Calculated properties

When a Cr$_3$NPd(101) slab [P-4m2, tetragonal] (terminated by 2 Cr over CrPdN) is calculated with r2SCAN, the work function φ is 4.08 eV.

When a Ru$_3$V$_2$Zn(100) slab [P4/mmm, tetragonal] (terminated by V$_2$Zn over 3 Ru) is calculated with r2SCAN, the work function φ is 3.87 eV.

We ran r2SCAN on a CsF$_6$Ni$_2$(110) slab [Fd-3m, cubic] (terminated by 2 F over Ni) and found that its work function φ is 8.03 eV.

We ran r2SCAN on a Fe$_3$Ga$_4$(110) slab [C2/m, monoclinic] (terminated by a half layer of Fe over a half layer of Fe and Ga) and found that its work function φ is 4.48 eV.

We ran r2SCAN on the (0001) surface of Fe7Al2 [P-3m1] (ending in Al over Fe) and found that its work function φ is 4.27 eV.

We ran r2SCAN on the (111) surface of Ru2FeAl [Fm-3m] (ending in half a plane of Ru over Al) and found that its work function φ is 4.41 eV.

We ran r2SCAN on the (14-50) surface of In3VO6 [R-3] (ending in O (out of InO2) over O, InO (out of InO2) and In2O3) and found that its work function φ is 4.56 eV.

We ran r2SCAN on a BaO$_{16}$V$_8$(010) slab [P-1, triclinic] (terminated by a half layer of O over 2 V) and found that its work function φ is 4.78 eV.

When a Ru$_3$Si(102) slab [P4/mmm, tetragonal] (terminated by Ru over RuSi) is calculated with r2SCAN, the work function φ is 5.12 eV.

We ran r2SCAN on a GeMnRh(101) slab [Ima2, orthorhombic] (terminated by RhGe over MnRh) and found that its work function φ is 4.70 eV.

When the (100) surface of CaAu5Zn [I-4m2] (ending in 2 Au over CaAuZn) is calculated with r2SCAN, the work function φ is 4.58 eV.

We ran r2SCAN on an IrPtSc$_2$(100) slab [P4/mmm, tetragonal] (terminated by 2 Sc over IrPt) and found that its work function φ is 3.73 eV.

When the (101) surface of Zr2NbZn [P4/mmm] (ending in Nb over Zr) is calculated with r2SCAN, the work function φ is 3.51 eV.

When a GaIr$_2$LaSi(100) slab [P4/nmm, tetragonal] (terminated by GaIr2LaSi over GaIr2LaSi) is calculated with r2SCAN, the work function φ is 3.84 eV.

We ran r2SCAN on the (011) surface of VPd2 [Immm] (ending in Pd over V) and found that its work function φ is 4.70 eV.

When a Cu$_4$GdIn(111) slab [F-43m, cubic] (terminated by 3 Cu over In) is calculated with r2SCAN, the work function φ is 4.25 eV.

When the (110) surface of lead diselenide (PbSe$_2$) [C2/m, monoclinic] (terminated by Se over Pb) is calculated with r²SCAN+rVV10, the work function φ is 5.23 eV.

When the (100) surface of EuPdCd [Pnma] (ending in Eu over Cd) is calculated with r2SCAN, the work function φ is 2.52 eV.

When the (101) surface of YNi6Si6 [P-4b2] (ending in NiSi2 over Ni2Si) is calculated with r2SCAN, the work function φ is 4.77 eV.

We ran r2SCAN on a B$_4$Ir$_4$Sr(130) slab [P4$_2$/n, tetragonal] (terminated by B over B and Ir) and found that its work function φ is 4.32 eV.

We ran r2SCAN on an OSc$_4$Zr(301) slab [C2/c, monoclinic] (terminated by OSc4Zr over OSc4Zr) and found that its work function φ is 3.14 eV.

We ran r2SCAN on the (02-21) surface of Ba4RhO6 [R-3c] (ending in half a plane of Ba2Rh over O) and found that its work function φ is 2.57 eV.

When an Al$_2$Co$_3$Mn(10-11) slab [P-3m1, trigonal] (terminated by a half layer of Co over Mn$_2$Al) is calculated with r2SCAN, the work function φ is 4.17 eV.

When a Sn$_2$YZn(001) slab [P4/nmm, tetragonal] (terminated by Y over Sn) is calculated with r2SCAN, the work function φ is 3.02 eV.

When a Ge$_2$STe$_3$Y$_6$(11-2) slab [C2/m, monoclinic] (terminated by 3 Y over Ge$_2$Te$_3$S) is calculated with r²SCAN+rVV10, the work function φ is 3.26 eV.

We ran r2SCAN on a Chevrel-phase DyMo$_6$S$_8$(01-12) slab (terminated by S over a half layer of S and Mo) and found that its work function φ is 5.16 eV.

When a B$_2$FeW$_2$(110) slab [P4/mbm, tetragonal] (terminated by a half layer of B over W$_2$B$_2$) is calculated with r2SCAN, the work function φ is 4.91 eV.

When the (001) surface of La3CS2 [Fddd] (ending in S over C) is calculated with r2SCAN, the work function φ is 2.12 eV.

When an As$_2$AuCa$_2$Pd(0001) slab [P-6m2, hexagonal] (terminated by a half layer of Ca over PdAs) is calculated with r2SCAN, the work function φ is 2.06 eV.

We ran r2SCAN on the (010) surface of Ti3CuO [Cmcm] (ending in 2 Ti over 2 Cu) and found that its work function φ is 3.23 eV.

When an Al$_{16}$Hf$_6$Rh$_7$(110) slab [Fm-3m, cubic] (terminated by Hf$_2$Rh$_3$Al$_8$ over 2 Al) is calculated with r2SCAN, the work function φ is 4.54 eV.

When an Al$_8$Hf$_2$Ni(001) slab [P4/mmm, tetragonal] (terminated by HfAl over 2 Al and HfAl) is calculated with r2SCAN, the work function φ is 4.13 eV.